r2SCAN with spin–orbit coupling gives conduction electrons in triclinic TiLi<sub>2</sub>Cs<sub>2</sub>O<sub>4</sub> (#2) a Seebeck coefficient at 900 K (doping 1e+18 per cm³) of -605 μV/K, a Seebeck coefficient at 900 K (doping 1e+19 per cm³) of -407 μV/K, a Seebeck coefficient at 900 K (doping 1e+20 per cm³) of -218 μV/K and a Seebeck coefficient at 900 K (doping 1e+21 per cm³) of -76 μV/K.
r2SCAN meta-GGA gives Ta4WMo (P4/mmm) a plasma energy of 6.7 eV, a root mean square Fermi speed of 0.57 ×10⁶ m/s, a states of both spins at Fermi level of 0.93 per eV per atom, an electron phonon coupling lambda of 0.70, a transport electron phonon coupling of 0.56 and a phonon energy below which half of the transport coupling lies of 17 meV.
r2SCAN meta-GGA gives triclinic AsP<sub>2</sub>O<sub>7</sub> (#1) a largest longitudinal e of 1.25 C/m², a largest longitudinal d of 10.6 pC/N, a largest shear d of 20.9 pC/N, a size of hydrostatic d of 9.6 pC/N, a largest longitudinal g of 124 mV m/N and a largest thickness coupling k2 of 11.2 %.
r2SCAN meta-GGA gives stillwellite-type PrGeBO<sub>5</sub> (#144) a mean phonon frequency (Pr) of 135 cm-1, a mean phonon frequency (Ge) of 308 cm-1, a mean phonon frequency (B) of 822 cm-1 and a mean phonon frequency (O) of 500 cm-1.